Calculations on the reaction AlH3(N(CH3)3)* → AlH3* + N(CH3)3* on Al/Cu-terminated θ-CuAl2(101) with harmonic transition-state theory on r2SCAN+rVV10//rev-vdW-DF2 (remark: the same calculation in rev-vdW-DF2 missed its lab check on barriers; the barrier may be far too high, as the path may not begin at the reactant's lowest pose; it probably has a faster way to split) yield a log10(k_rev/s⁻¹) at 300 °C, per site at unit coverages of 5.8 and a log10 of the reactive sticking coefficient at 300 °C of 0.0. With harmonic transition-state theory on RPBE//rev-vdW-DF2, we obtain for the reaction SiCl2I2* → SiClI2* + Cl* on Ni/Si-terminated NiSi(010) (axes b < a < c) (remark: the path may rise further; only an estimate, as no saddle converged) a log10(k_rev/s⁻¹) at 300 °C, per site at unit coverages of 0.3 and a log10 of the reactive sticking coefficient at 300 °C of -10.0. With harmonic transition-state theory on optB88-vdW//rev-vdW-DF2, we obtain for the reaction AlH(CH3)2* → AlH(CH3)* + CH3* on Al/Sc-terminated Al3Sc(111) precovered with 8.6 Br per nm² (1.16 nm² cell) (remark: the same calculation in rev-vdW-DF2 missed its lab check on clean surfaces' barriers; an adsorbed state may be short-lived; no saddle, and the path may rise further) a log10(k_rev/s⁻¹) at 300 °C, per site at unit coverages of 8.1. Calculations on the reaction Sc(CH3NC(CH3)NCH2)Cp2* → ScCp2* + CH3NC(CH3)NCH2* on Sc/Si-terminated ScSi(010) (axes c < a < b) with harmonic transition-state theory on rev-vdW-DF2 (remark: this method missed its lab check on barriers; only an estimate, as no saddle converged) yield a log10(k_rev/s⁻¹) at 300 °C, per site at unit coverages of 5.0. With harmonic transition-state theory on rev-vdW-DF2, we obtain for the reaction SiI2N(CH3)2* → SiIN(CH3)2* + I* on Si-terminated ZrSi2(021) (axes c < a < b) (remark: this method missed its lab check on barriers; no saddle was found on the path) a log10(k_rev/s⁻¹) at 300 °C, per site at unit coverages of 4.2. With harmonic transition-state theory on rev-vdW-DF2, we obtain for the reaction Al(CH3)* → Al* + CH3* on Al-terminated Al3Ta(110) precovered with 17.2 Al per nm² (1.4 nm² cell) (remark: this method missed its lab check on clean surfaces' barriers; the surface itself rearranges; the saddle has no imaginary mode on a rigid slab) a log10(k_rev/s⁻¹) at 300 °C, per site at unit coverages of 9.9. With harmonic transition-state theory on r2SCAN+rVV10//rev-vdW-DF2, we obtain for *N2H4 → *NH2NH + *H on Mo(321) predosed with fluorine to 10.8 atoms nm⁻² (1.11 nm² surface supercell) (remark: the same calculation in rev-vdW-DF2 missed its lab check on clean surfaces' barriers) a log10(k_rev/s⁻¹) at 300 °C, per site at unit coverages of 2.7. With harmonic transition-state theory on RPBE//rev-vdW-DF2, we obtain for the dissociation of adsorbed CH3CH2OH into adsorbed CH3CH2O and H on CH2CHCH2-precovered Ir(111) (2.9 CH2CHCH2 per nm²) (1.03 nm² surface supercell) (remark: the layer rearranges into a higher form than its reference, and a lower one may exist) a log10(k_rev/s⁻¹) at 300 °C, per site at unit coverages of 9.1. Calculations on Al(CH3)3Cl* + TiCl3* -> Al(CH3)2Cl* + Ti(CH3)Cl3* on Al-terminated Al3Ti (110) with harmonic transition-state theory on RPBE//rev-vdW-DF2 (remark: an adsorbate has partly split; the path's real top is probably higher; only an estimate, as no saddle converged) yield a log10(k_rev/s⁻¹) at 300 °C, per site at unit coverages of 10.4. With harmonic transition-state theory on RPBE//rev-vdW-DF2, we obtain for the dissociation of Mo(C6H6)2* into Mo(C6H6)* and C6H6* on Mo/N-terminated β-Mo2N(001) (remark: the path may rise further; a lower path, on which other bonds change too, may exist; only an estimate, as no saddle converged) a log10(k_rev/s⁻¹) at 300 °C, per site at unit coverages of -17.1 and a log10 of the reactive sticking coefficient at 300 °C of -17.2. With harmonic transition-state theory on optB88-vdW//rev-vdW-DF2, we obtain for cleavage of Si3H8* into SiH3SiH2SiH2* + H* on a Mo3Si(110) slab terminated by Si and pre-covered by 3.7 N(CH3)2 per nm² (1.35 nm² surface supercell) (remark: the same calculation in rev-vdW-DF2 missed its lab check on clean surfaces' barriers; the layer rearranges into a higher form than its reference, and a lower one may exist; the search may have missed a lower arrangement of the layer) a log10(k_rev/s⁻¹) at 300 °C, per site at unit coverages of 8.5 and a log10 of the unblocked reaction probability per gas-surface encounter at 300 °C (no blocking by the layer) of 0.0. With harmonic transition-state theory on RPBE//rev-vdW-DF2, we obtain for dissociation of adsorbed AlFI2 into AlI2* and F* on Al-terminated NiAl(100) (remark: an adsorbate has partly split) a log10(k_rev/s⁻¹) at 300 °C, per site at unit coverages of 8.9.